Computed values

formula  symmetry  functional  remark  ΔE_mix vs. P4/mmm VMoF6 and P4/mmm NbMoF6 [meV/atom]
F12Mo2NbV  I4/mmm  PET-OMat-S (machine-learned potential)  not the ground state; doubtful: the cell and its end members may not have kept one structure  -32.61